Within optB88-vdW, tungsten selenide (W5Se2) (I4/mmm) is found to have a formation energy per atom of 0.08 eV atom⁻¹.